DFT results

At the r2SCAN meta-GGA level, Dy<sub>2</sub>FeGa<sub>6</sub> intermetallic (space group Fm-3m) (remark: 4f moments left out) shows a net magnetic moment of 0.24 μB per atom.
According to r2SCAN+rVV10, Cmcm ZrSi(010)/Pnma NiSi(001) has a work of separation of 2.80 J/m², a shortest distance across of 2.24 Å and a contact potential of -0.0158 eV.
At the r2SCAN meta-GGA level, titanium nitride (Ti<sub>8</sub>N<sub>5</sub>) (space group P-4m2) shows a shear modulus of 105 GPa and a Young's modulus of 271 GPa.
At the r2SCAN+rVV10 level, Fm-3m CaF2(111) on F-43m GaP(111)B, fit 2 shows a work of separation of 0.530 J/m², a shortest distance across of 1.91 Å and an interface dipole of -0.674 eV.
According to r2SCAN+rVV10 with HSE06 band edges, F-43m TiPtGe(110)/F-43m BAs(110) has a valence offset (film less substrate) of -0.129 eV and a conduction offset (film less substrate) of -0.379 eV.
According to r2SCAN meta-GGA, the Ge(100)–Ca interface has an interface energy of -2.13 J/m².
According to r2SCAN+rVV10 with HSE06 band edges, Pmn2<sub>1</sub> Ag<sub>3</sub>PS<sub>4</sub>(110)/R-3m RbYS<sub>2</sub>(10-11) has a valence offset (film less substrate) of 0.763 eV and a conduction offset (film less substrate) of -0.162 eV.
At the r2SCAN+rVV10 level, WS2 on ZrSe3 shows a binding energy of 17.1 meV/Å², a spacing of 3.47 Å and an interface dipole of 0.0712 eV.
According to r2SCAN+rVV10, Pm-3m ZrRh3(110) on F-43m InAs(110), fit 2 (remark: this method failed a lab check: work of separation) has a work of separation of 2.80 J/m².
According to r2SCAN meta-GGA, Cd3Nb on amorphous SiO2 (remark: a learned potential made the glass) has an effective work function of 3.82 eV, a work function of the parted electrode of 3.88 eV and a unrelaxed work of separation of 0.205 J/m².
According to r2SCAN+rVV10, P-3m1 MgCl<sub>2</sub>(0001)/Pnma Bi<sub>2</sub>S<sub>3</sub>(100) has a work of separation of 0.153 J/m², a shortest distance across of 3.27 Å and an interface dipole of -0.0429 eV.
At the r2SCAN+rVV10 level, Pm-3m YPd<sub>3</sub>(100)/R3m InSe(0001) shows a shortest distance across of 2.45 Å and an interface dipole of -1.41 eV.
At the HSE06 + spin-orbit coupling level, the junction between In<sub>0.1875</sub>Al<sub>0.125</sub>Ga<sub>0.6875</sub>As and In<sub>0.3125</sub>Ga<sub>0.6875</sub>As<sub>0.8125</sub>P<sub>0.1875</sub> grown on GaAs(001) shows an electron barrier from the first layer into the second of -0.120 eV, a hole barrier from the first layer into the second of -0.0171 eV, a calculated first layer's gap of 1.23 eV and a calculated second layer's gap of 1.09 eV.
At the r2SCAN with hybrid band edges level, an a-Si<sub>0.7</sub>P<sub>0.3</sub>O<sub>1.84</sub>N<sub>0.2</sub>/GaN stack (remark: a learned potential made the glass; this method failed a lab check: barrier for electrons) shows an electron barrier of 3.75 eV.
At the r2SCAN+rVV10 level, Pt<sub>3</sub>Sn(111)/Al<sub>2</sub>O<sub>3</sub>(0001) (corundum type) (remark: this method failed a lab check: a work of adhesion's change between two substrates) shows a work of separation of 1.21 J/m², a work of adhesion (at most twice the metal's surface energy) of 1.21 J/m² and a contact angle of 107 degrees.
At the r2SCAN+rVV10 level, P-3m1 Ta<sub>2</sub>C(0001)/P6<sub>3</sub>/mmc Ru(0001) shows a work of separation of 6.16 J/m², a shortest distance across of 2.52 Å and a contact potential of -0.0911 eV.